Q: What does SevenNet-l3i5 (machine-learned potential) give for a neutral Nb-on-Na antisite in NaLiNb2O6 (R3) (40-atom cell, from the pure elements)?
A: The formation energy is 1.80 eV.